First-principles data

According to HSE06 hybrid DFT, LiBiS2 in Fd-3m has a total magnetic moment per atom of 0.00 μB per atom.
At the r2SCAN meta-GGA level, Ge$_{3}$LaPd in I4mm shows a ρ(300 K) of 17.7 micro-ohm cm.
At the HSE06 hybrid DFT level, Cl$_{4}$MoO in I4 shows a calculated minimum vertical gap between the valence and conduction bands of 2.39 eV.
According to r2SCAN meta-GGA, LaLuMn2O6 in R3 has a density of 7.41 g/cm³, a cohesive energy of 6.13 eV/atom and an electronic DOS g(E$_{F}$) of 0.066 per eV per atom.
According to r²SCAN+rVV10, LiAs3O4Cl2 in Cc has a total magnetic moment per atom of 0.00 μB per atom.
According to r²SCAN+rVV10, B$_{2}$BeIr$_{2}$ in I4/mmm has a density of 13.94 g/cm³, an energy above the lowest-energy combination of other phases of -66 meV atom⁻¹, a cohesive energy of 6.79 eV/atom and an electronic DOS g(E$_{F}$) of 0.15 per eV per atom.
At the r²SCAN+rVV10 with independent particles and r²SCAN+rVV10's gap, where absorption reaches 1 per μm level, GeHfTe$_{4}$ in Cmc2$_{1}$ (remark: by direct transitions alone, 0.42 eV above the indirect gap) shows a photon energy at α = 1 × 10⁴ cm⁻¹ of 0.92 eV.
According to r²SCAN+rVV10, LiGaGe in P63mc has a formation energy from the elements of -0.32 eV/atom.
According to r2SCAN meta-GGA, ScSe$_{2}$Y in P$\bar{3}$m1 has a bandwidth of hyperbolic dispersion of 0.00 eV, a chroma of 38, a L* colour parameter of 67, a color coordinate a* of 8, a b* color value (+ yellow, − blue) of 37 and a smallest principal plasma frequency ħω_p of 3.29 eV.
At the a calculation of effective masses (r²SCAN on HSE06's structure, without spin-orbit coupling) level, Ca2CdP2 in Cmc21 shows a mean hole effective mass m$_{h}$* of 0.51 m₀, an electron density-of-states effective mass of 0.78 m₀, a minimum directional electron effective mass of 0.20 m₀, a heaviest principal electron mass of 1.31 m₀, an interband spacing to the next-higher band at the electron band edge of 1.01 eV and a valence-band DOS effective mass of 0.64 m₀.
According to HSE06 hybrid DFT, SbBr3 in R-3 has a calculated band gap of 3.37 eV.
According to linear response in PBEsol, LiN$_{3}$Nb$_{2}$ in Immm has a λ$_{e}$-ph of 1.26.